First-principles data

formula & symmetry & case & theory & remark & result \\
\hline
Ag$_3$SO$_4$F & P$\bar{4}$3m, No. 215 & - & TPSS & - & theoretical energy gap 1.00 eV \\
Ga$_2$AsBi & I$\bar{4}$2d, No. 122 & - & r²SCAN & - & lattice parameter a 6.017 angstrom; lattice parameter c 11.92 angstrom; crystallographic density D$_x$ 6.517 g/cm^3; average distance from each atom to its closest neighbor 2.542 angstrom; d$_{min}$(Ga–first shell) 2.481 angstrom; distance from gallium to the furthest atom in its first coordination sphere 2.724 angstrom \\
ordered Ge$_{0.5}$Sn$_{0.25}$Si$_{0.25}$O$_2$ & Imm2, No. 44 & - & GGA-PBEsol & - & hole eff. mass (directional harmonic avg.) 1.316 mₑ \\
Sr$_3$LaTa$_2$Fe$_2$O$_{12}$ & P1, No. 1 & spins ferromagnetic & BEEF-vdW & - & theoretical energy gap 0.00 eV \\
Y4BiSb3 & Cmmm & at 1 GPa & OFR2 & - & density of states within about 0.2 eV of the Fermi energy 0.125 states/eV per atom \\
Ru$_2$Pt$_2$PdMn$_2$Ni & C2/m, No. 12 & - & r2SCAN+rVV10 & doubtful & magnetic moment 0.83 μB per atom \\
PbHfSiO$_5$ & C2/c, No. 15 & +1.5% biaxial strain in the (100) plane & MACE-MPA-0 (machine-learned potential) & - & volume per atom 14.4 Å³ per atom \\
ZrMnGe & P$\bar{6}$2m, No. 189 & spins 120° order & AM05 & - & density of states within about 0.2 eV of the Fermi energy 1.073 states/eV per atom; max. atomic spin moment m$_s$ 2.228 μB; energy difference ΔE with respect to the FM-initialised solution 50.76 meV per Mn atom \\
ordered TiBr$_{2.5}$Cl$_{0.5}$ & Amm2, No. 38 & on the lattice of Zr2Br5Cl & HISS & - & magnetic moment 0.25 μB per atom \\
NaMgSbCl6 & P312 & - & MACE-MPA-0+D3(BJ) (machine-learned potential) & - & volume per atom 25.7 Å³ per atom \\
Zn$_3$SeTe$_2$ & C222, No. 21 & -1.5% biaxial strain in the (001) plane & r²SCAN & - & electron effective mass m* 0.09 mₑ \\
MgPb$_3$TeS$_2$Se & P1, No. 1 & at 0.5 GPa & HSE06 & - & distance from tellurium to the furthest atom in its first coordination sphere 3.335 angstrom; volume change -1.805 % \\
HfPtSe$_4$ & P$\bar{1}$, No. 2 & - & r2SCAN+D3(BJ) & - & volume per atom 23.9 Å³ per atom \\
Pd4CuAgSn2 & P4/nmm & at 8 GPa & r²SCAN & - & volume per atom 15.4 Å³ per atom \\
Ta$_2$Nb$_7$ & C2/m, No. 12 & - & PET-OMAD-S (machine-learned potential) & - & E$_f$ 0.00 eV atom⁻¹ \\
Sr$_2$Rh$_4$NiP$_3$ & P$\bar{4}$m2, No. 115 & - & r²SCAN & - & magnetic moment 0.08 μB per atom \\